Zr2Pt2GaBi (I-42d), O on Bi's site, in the growth that favours it most by r2SCAN with HSE06 band edges → defect formation energy of the 0 charge state for EF at the valence band edge 5.26 eV, defect formation energy of the -1 charge state for EF at the valence band edge 5.58 eV, defect formation energy of the -3 charge state for EF at the valence band edge 7.32 eV
alpha-quartz silica, hafnium–lithium complex (Hf_Si–Liᵢ) by hybrid DFT (HSE06) (remark: shallow levels aren't counted) → highest charge state in which the defect is stable 1 e
BaSr₂TiO₅(012) surface (No. 71), Sr-terminated, with BaTiO₅ beneath by DFT (r2SCAN) → surface energy γ 0.9 J m⁻²
MgZnSe₂(112̄0) surface (No. 160), MgZnSe₂-terminated, with MgZnSe₂ beneath, from the bulk band edges by hybrid DFT (HSE06) → E_vac − E_VBM 6.5 eV